Computed values

Q: What does r²SCAN on HSE06 geometries give for Ga on Al's site next to Ge on Al's site in alpha-Al2O3 (R-3c) (charge 0, spin 1/2, about C3 symmetry) (remark: this charge is never the stable one)?
A: The integrated spin density summed over all Al sites is 0.02 electrons, the integrated spin density summed over all Ga sites is 0.00 electrons, the integrated spin density summed over all Ge sites is 0.39 electrons and the integrated spin density summed over all O sites is 0.59 electrons.

Task: estimate the HSE06 result for Sc_Al–B_Al in aluminum nitride (spin-1/2 center with charge +1, near-Cs symmetry).
Answer: integrated spin density summed over all Al sites 0.01 electrons, integrated spin density summed over all B sites 0.00 electrons, integrated spin density summed over all N sites 0.99 electrons and integrated spin density summed over all Sc sites 0.00 electrons